Simulation summary

| Crystal | Space group | Method | Volume [Å³ per atom] |
|---|---|---|---|
| cobalt zirconium germanide Co2ZrGe | P63/mmc, no. 194 | r²SCAN | 14 |
| lanthanum yttrium aluminum oxide LaYAl2O6 | Pmn21, no. 31 | r²SCAN | 11 |
| GeSi3 | R-3m | r²SCAN | 21 |
| Rh2BaSiAs | Cmcm, no. 63 | r²SCAN | 21 |